First-principles data

rock salt EuTe was studied in r2SCAN+U, with Eu²⁺ and U = 5 eV, where its energy position of the first unoccupied 4f state from r²SCAN+U equals 9.2 eV and its position of the highest occupied 4f level (r2SCAN+U) equals -1.1 eV. orthorhombic EuBeSiS4 (I222, #23) was studied in r2SCAN+U, with Eu²⁺ and U = 5 eV, where its energy position of the first unoccupied 4f state from r²SCAN+U equals 10.9 eV and its position of the highest occupied 4f level (r2SCAN+U) equals 0.4 eV. Within r2SCAN+U, with Eu²⁺ and U = 5 eV, monoclinic EuSeO3 (P21/m, #11) is found to have an energy position of the first unoccupied 4f state from r²SCAN+U of 12.8 eV and a position of the highest occupied 4f level (r2SCAN+U) of 2.1 eV. Within r2SCAN+U, with Eu²⁺ and U = 5 eV, tetragonal Li2EuSiO4 (I-42m, #121) is found to have an energy position of the first unoccupied 4f state from r²SCAN+U of 12.9 eV and a position of the highest occupied 4f level (r2SCAN+U) of 2.6 eV. Within r2SCAN+U, with Eu²⁺ and U = 5 eV, CaEu3Cl4F4 (P4mm) is found to have an energy position of the first unoccupied 4f state from r²SCAN+U of 13.2 eV and a position of the highest occupied 4f level (r2SCAN+U) of 2.6 eV. monoclinic Eu2PO3N (C2/m, #12) was studied in r2SCAN+U, with Eu²⁺ and U = 5 eV, where its energy position of the first unoccupied 4f state from r²SCAN+U equals 11.6 eV and its position of the highest occupied 4f level (r2SCAN+U) equals 1.3 eV. Within r2SCAN+U, with Eu²⁺ and U = 5 eV, cubic Eu2OsH6 (Fm-3m, #225) is found to have an energy position of the first unoccupied 4f state from r²SCAN+U of 10.7 eV and a position of the highest occupied 4f level (r2SCAN+U) of 0.4 eV. cubic Li2Eu2Be3F12 (P213, #198) was studied in r2SCAN+U, with Eu²⁺ and U = 5 eV, where its energy position of the first unoccupied 4f state from r²SCAN+U equals 14.0 eV and its position of the highest occupied 4f level (r2SCAN+U) equals 3.1 eV. Within r2SCAN+U, with Eu²⁺ and U = 5 eV, EuH2B2O3 (P21) is found to have an energy position of the first unoccupied 4f state from r²SCAN+U of 11.9 eV and a position of the highest occupied 4f level (r2SCAN+U) of 1.3 eV. tetragonal EuAl2H8 (I4/m, #87) was studied in r2SCAN+U, with Eu²⁺ and U = 5 eV, where its energy position of the first unoccupied 4f state from r²SCAN+U equals 11.7 eV and its position of the highest occupied 4f level (r2SCAN+U) equals 1.1 eV. rhombohedral SrEu(CO3)2 (R3m, #160) was studied in r2SCAN+U, with Eu²⁺ and U = 5 eV, where its energy position of the first unoccupied 4f state from r²SCAN+U equals 12.6 eV and its position of the highest occupied 4f level (r2SCAN+U) equals 1.8 eV. rhombohedral Eu(PF6)Cl (R3m, #160) was studied in r2SCAN+U, with Eu²⁺ and U = 5 eV, where its energy position of the first unoccupied 4f state from r²SCAN+U equals 12.7 eV and its position of the highest occupied 4f level (r2SCAN+U) equals 1.9 eV. Within r2SCAN+U, with Eu²⁺ and U = 5 eV, monoclinic EuAlSiN3 (P21, #4) is found to have an energy position of the first unoccupied 4f state from r²SCAN+U of 10.5 eV and a position of the highest occupied 4f level (r2SCAN+U) of 0.5 eV. Within r2SCAN+U, with Eu²⁺ and U = 5 eV, tetragonal K2EuTa2O7 (I4/mmm, #139) is found to have an energy position of the first unoccupied 4f state from r²SCAN+U of 12.7 eV and a position of the highest occupied 4f level (r2SCAN+U) of 1.8 eV. triclinic EuBe2(BO3)2 (P-1, #2) was studied in r2SCAN+U, with Eu²⁺ and U = 5 eV, where its energy position of the first unoccupied 4f state from r²SCAN+U equals 13.1 eV and its position of the highest occupied 4f level (r2SCAN+U) equals 2.5 eV. tetragonal Eu2HF3 (P4/nmm, #129) was studied in r2SCAN+U, with Eu²⁺ and U = 5 eV, where its energy position of the first unoccupied 4f state from r²SCAN+U equals 12.2 eV and its position of the highest occupied 4f level (r2SCAN+U) equals 1.8 eV. orthorhombic EuAu2 (Imma, #74) was studied in r2SCAN+U, with Eu²⁺ and U = 5 eV, where its energy position of the first unoccupied 4f state from r²SCAN+U equals 8.6 eV and its position of the highest occupied 4f level (r2SCAN+U) equals -1.8 eV. hexagonal SrEu2Cl6 (P-62m, #189) was studied in r2SCAN+U, with Eu²⁺ and U = 5 eV, where its energy position of the first unoccupied 4f state from r²SCAN+U equals 11.9 eV and its position of the highest occupied 4f level (r2SCAN+U) equals 1.5 eV. Within r2SCAN+U, with Eu²⁺ and U = 5 eV, Eu3IF5 (P-6m2) is found to have an energy position of the first unoccupied 4f state from r²SCAN+U of 12.1 eV and a position of the highest occupied 4f level (r2SCAN+U) of 1.6 eV. Within r2SCAN+U, with Eu²⁺ and U = 5 eV, rock-salt EuS (Fm-3m) is found to have an energy position of the first unoccupied 4f state from r²SCAN+U of 11.2 eV and a position of the highest occupied 4f level (r2SCAN+U) of 0.9 eV. Eu2SiO4 (C2221) was studied in r2SCAN+U, with Eu²⁺ and U = 5 eV, where its energy position of the first unoccupied 4f state from r²SCAN+U equals 12.4 eV and its position of the highest occupied 4f level (r2SCAN+U) equals 2.4 eV. EuNiIr (Cmcm) was studied in r2SCAN+U, with Eu²⁺ and U = 5 eV, where its energy position of the first unoccupied 4f state from r²SCAN+U equals 8.6 eV and its position of the highest occupied 4f level (r2SCAN+U) equals -0.9 eV. inverse perovskite Eu3SnO was studied in r2SCAN+U, with Eu²⁺ and U = 5 eV, where its energy position of the first unoccupied 4f state from r²SCAN+U equals 8.6 eV and its position of the highest occupied 4f level (r2SCAN+U) equals -1.7 eV. orthorhombic EuAuGe (Imm2, #44) was studied in r2SCAN+U, with Eu²⁺ and U = 5 eV, where its energy position of the first unoccupied 4f state from r²SCAN+U equals 8.5 eV and its position of the highest occupied 4f level (r2SCAN+U) equals -1.7 eV.